TiSi (space group Pnma), W migration by the interstitial mechanism, axes b < c < a by r2SCAN meta-GGA => Bader atomic charge of tungsten in the transition-state configuration -0.10 e, μ(W) at the transition state 0.03 μB, relaxation volume at the saddle point 21.0 Å³, shortest W–Si separation in the transition-state geometry 2.42 angstrom, shortest W–Ti separation in the transition-state geometry 2.44 angstrom
W(110)-(2×1)-O (θ = 1/2, 3-fold hollow sites), surface W atom (bonded to O and 10 W, and to N of the adsorbate; 1.0 Å below the adsorbate-free surface's top heavy atom) beside the adsorbed product of the step SiMe3(NMe2) → SiMe3* + NMe2*, coverage 0.88 × 10¹⁴ cm⁻² by r²SCAN on r²SCAN+rVV10 geometries (remark: the product may have lower forms) => atoms-in-molecules (AIM) charge on W in the ground state 0.68 e, net Bader charge of the core-ionized tungsten atom, core-hole charge included 0.13 e
a-HfO2 with OH coverage of 6.7 nm⁻², W atom (in Cl5W; bonded to 5 Cl, and to O of the surface) of reacted WCl6 (split into Cl5W (on Hf and O) and Cl (on Hf)), coverage 0.84 × 10¹⁴ cm⁻² by r²SCAN on r²SCAN+rVV10 geometries (remark: one small patch, and a learned potential made the glass; other products may be lower; less sure, as electrons probably drifted into a level that the hole pulls down) => net Bader charge of the core-ionized tungsten atom, core-hole charge included 2.26 e, adsorbate Bader electron gain in the core-hole state (overstates charge transfer) 0.38
amorphous Al2O3 between W(110) electrodes, W atom (bonded to 1 O at 2.12 Å and 10 W at 2.67 to 3.23 Å; in the electrode's outer plane) in a stack by r2SCAN meta-GGA (remark: one small model of the interface; the stack has a lower, rebuilt form) => tungsten net charge from Bader partitioning of the ground-state density 0.28 e